Computed values

rSCAN predicts that W3Re (space group Pm-3n) (remark: doubtful: it includes the strain energy of another functional's geometry) has an energy of formation of 0.0 eV/atom.
r2SCAN+rVV10 predicts that tetragonal Al4ZnNi (space group I422, No. 97) (remark: doubtful: it includes the strain energy of another functional's geometry) has an energy of formation of -0.2 eV/atom.